First-principles data

Q: What does OFR2 give for the (11-20) surface of CuGePSe [R3m] (17.3 Å film)?
A: The density of states N(E) averaged over approximately E_F ± 0.2 eV is 0.169 states/eV per atom.

Q: What does EV93 give for a (110)-oriented surface of Ti₂MoPd [Fm-3m] (t_film = 6.6 Å)?
A: The density of states N(E) averaged over approximately E_F ± 0.2 eV is 0.962 states/eV per atom.

Task: estimate the r2SCAN result for YCo₂Si₂ [I4/mmm].
Answer: density of states N(E) averaged over approximately E_F ± 0.2 eV 0.474 states/eV per atom

Q: What does TM give for the (100) surface of NbIr [Pmma] (13.7 Å film)?
A: The density of states N(E) averaged over approximately E_F ± 0.2 eV is 0.633 states/eV per atom.

Task: estimate the LDA result for a (11-20) slab of Y₄PdCu₂Zn (thickness ≈ 7 Å, indexed as {110} in the underlying cubic cell, Au substituted for the outermost Cu).
Answer: density of states N(E) averaged over approximately E_F ± 0.2 eV 0.847 states/eV per atom

Task: estimate the WC result for the (100) surface of BaNi3P2 [C2/m] (13.2 Å film).
Answer: density of states N(E) averaged over approximately E_F ± 0.2 eV 0.726 states/eV per atom

Q: What does r2SCAN give for a (110)-oriented surface of MnCo₂Ga₃ [P4/mmm] (t_film = 5.9 Å) (remark: doubtful)?
A: The density of states N(E) averaged over approximately E_F ± 0.2 eV is 0.489 states/eV per atom, the spin polarization P close to the Fermi level is -19.20 % and the max. atomic spin moment m_s is 4.107 Bohr magnetons.

Task: estimate the PBEsol result for a (110)-oriented surface of Y₅NiAu₄ [P4/mmm] (t_film = 5.0 Å).
Answer: density of states N(E) averaged over approximately E_F ± 0.2 eV 0.992 states/eV per atom